DFT results

Calculations on Hg4SnS5 (P3m1) with DFT (r2SCAN) yield a V/N of 27.5 Å3/atom.